TlGaSSe (P63mc, #186), biaxially strained by +3.6% in the (0001) plane by r2SCAN+D3(BJ) → lowest Γ-point phonon frequency excluding acoustic modes (imaginary reported as negative) 18.31 cm⁻¹
M-YTaO4 (C2/c, #15), under 4.5 GPa pressure by MACE-MPA-0 (machine-learned potential) → lowest Γ-point phonon frequency excluding acoustic modes (imaginary reported as negative) 112.8 cm⁻¹
TaV2Si6 (C222, #21) by MACE-MPA-0 (machine-learned potential) → lowest Γ-point phonon frequency excluding acoustic modes (imaginary reported as negative) 153.0 cm⁻¹
tetragonal BaPbO3 (I4/mcm), -2% biaxial strain in the (100) plane by DFT-PBEsol → lowest Γ-point phonon frequency excluding acoustic modes (imaginary reported as negative) -99.00 cm⁻¹